* Al$_3$Ti (I4/mmm, No. 139), off-stoichiometric, +0.2 at.% Ti, Strukturbericht D0_22: r²SCAN + dilute-defect thermodynamics (remark: this method missed its lab check on diffusion in compounds; a lower path may exist) effective E$_a$ of diffusion by the divacancy mechanism at 300 °C, c direction, sum of formation and migration energies 6.47 eV
* Al$_3$V (I4/mmm, No. 139), off-stoichiometric, +0.2 at.% Al, Strukturbericht D0_22: r²SCAN + dilute-defect thermodynamics (remark: this method missed its lab check on diffusion in compounds; a lower path may exist; uses lower magnetic states in which it wasn't relaxed) effective E$_a$ of diffusion by the divacancy mechanism at 300 °C, c direction, sum of formation and migration energies 4.88 eV, effective activation energy of Al interstitial diffusion along the c axis at 300 °C (formation + migration) 5.93 eV, effective activation energy of V interstitial diffusion along the c axis at 300 °C (formation + migration) 8.69 eV